{"compound": "InNi2Tb2", "space_group": "No. 127", "method": "DFT-r2SCAN", "Tb 5d projected DOS at the Fermi level (states/eV per Tb atom)": 0.55, "Ni 3d projected DOS at the Fermi level (states/eV per Ni atom)": 0.41, "In 5s projected DOS at the Fermi level (states/eV per In atom)": 0.033, "In 5p projected DOS at the Fermi level (states/eV per In atom)": 0.60}